Y-Pt-In compound Y4PtIn12 (#229) by r²SCAN → formation enthalpy -0.5 eV atom⁻¹
Ta-Nb-Mo compound Ta2Nb3Mo2 (#12) by r²SCAN → formation enthalpy -0.1 eV atom⁻¹
lanthanum manganese rhodium oxide (La2MnRhO6) (#12) by r2SCAN+U → formation enthalpy -2.7 eV atom⁻¹
Sr2Ag3InAl4 (P-4m2) by r²SCAN → formation enthalpy -0.3 eV atom⁻¹
strontium aluminum germanide (SrAl3Ge3) (#148) by r²SCAN → formation enthalpy -0.3 eV atom⁻¹
cesium sodium osmium oxide (CsNaOsO4) (#82) by r²SCAN → formation enthalpy -1.5 eV atom⁻¹
Ge1 Lu2 O5 (#62) by r²SCAN → formation enthalpy -3.1 eV atom⁻¹
Sc-Rh-Cu-Zn compound ScRhCuZn (#216) by r²SCAN → formation enthalpy -0.5 eV atom⁻¹
PuPd2Si2 (I4/mmm) by r²SCAN → formation enthalpy -0.8 eV atom⁻¹
La-Ir-In compound La4Ir2In5 (#10) by r²SCAN → formation enthalpy -0.7 eV atom⁻¹
copper molybdenum sulfide (Cu3MoS4) (#215) by r²SCAN → formation enthalpy -0.5 eV atom⁻¹
Cs1 Ge1 Rb1 S2 Te1 (#12) by r2SCAN+rVV10 → formation enthalpy -1.0 eV atom⁻¹
Ca4SbTe2I (I4/mmm) by r2SCAN+rVV10 → formation enthalpy -1.7 eV atom⁻¹
LaMg4In15 (P4/mmm) by r²SCAN → formation enthalpy -0.2 eV atom⁻¹
K3Cu2Cl6 (Immm) by r2SCAN+rVV10 → formation enthalpy -1.6 eV atom⁻¹
calcium plutonium oxide (CaPu4O12) (#12) by r2SCAN+U → formation enthalpy -2.8 eV atom⁻¹